First-principles data

DFT-PBEsol run on CuO (P42/mmc), -2% uniaxial strain along [100] finished: density of states within about 0.2 eV of the Fermi energy = 0.547 states/eV per atom, Fermi velocity averaged over the Fermi surface = 3.010 10⁵ m/s, energy difference ΔE with respect to the unstrained lattice = 2.458 meV/atom, uniaxial stress (tension positive) = -3.385 GPa
DFT-PBE run on Cr2Er3GeSi2 (Cmcm) finished: unit cell dimension a = 4.150 Å, lattice parameter b = 10.85 Å, unit-cell parameter c = 13.71 Å
revTPSS run on Mn2CuZn (P4/mmm) (remark: not the ground state) finished: net spin moment = 1.83 μB/atom
DFT (LDA) run on magnesium copper bismuth bromide (MgCuBiBr) (P4/mmm) finished: density of states within about 0.2 eV of the Fermi energy = 0.517 states/eV per atom, Fermi velocity averaged over the Fermi surface = 5.206 10⁵ m/s
DFT-PBE run on yttrium tantalum niobium oxide (Y2TaNbO8) (C2), uniaxially strained by +1.2% along [100] finished: calculated smallest direct gap = 3.874 eV
DFT-PBEsol run on Mg2GeSiN4 (Pc), +1.2% uniaxial strain along [100] finished: unit cell dimension a = 5.147 Å, lattice parameter b = 5.380 Å, unit-cell parameter c = 8.293 Å, density = 3.780 g cm⁻³, mean nearest-neighbour (NN) spacing = 1.847 Å, distance from nitrogen to the closest atom in its first coordination shell = 1.748 Å
DFT-r2SCAN run on CaSrAsI (Pmm2), under biaxial strain of +0.5% in the (001) plane finished: longest Ca bond length in the first coordination shell = 2.797 Å
GW (G0W0@LDA) run on barium sulfide (BaS) (P63/mmc), initially wurtzite finished: calculated smallest direct gap = 3.993 eV; vs measured: BaS (phase not stated): smallest direct gap 3.94 eV (2 K, at X)